Simulation summary

| Formula | Space group | System | Method | Remark | Result |
|---|---|---|---|---|---|
| MoRu3 | P-6m2 | interstitial Se | r2SCAN | - | excess volume of the cell with one added Se atom over the pristine cell 23.8 Å^3; change in total magnetic moment of the cell on adding one Se atom 0.00 Bohr magnetons |
| NiGe₂ | Cmce, #64 | interstitial Se atom | r2SCAN | with one Ge atom pushed out of its site | excess volume of the cell with one added Se atom over the pristine cell 37.5 Å^3 |
| Nb₅Ge | Cmmm, #65 | interstitial Se atom | r2SCAN | - | excess volume of the cell with one added Se atom over the pristine cell 23.5 Å^3; change in total magnetic moment of the cell on adding one Se atom 0.00 Bohr magnetons |
| rock-salt InAs | Fm-3m | interstitial Se | r2SCAN | with one As atom pushed out of its site | excess volume of the cell with one added Se atom over the pristine cell 41.8 Å^3 |